Simulation summary

Task: estimate the WC result for tetragonal Cu₂FeMnTe₄ [P4̄2m, tetragonal] (remark: not the ground state; doubtful: the cell and its end members may not have kept one structure).
Answer: energy of mixing from MnCu3Te4 and MnFe3Te4 in the P-43m structure -16.95 meV/atom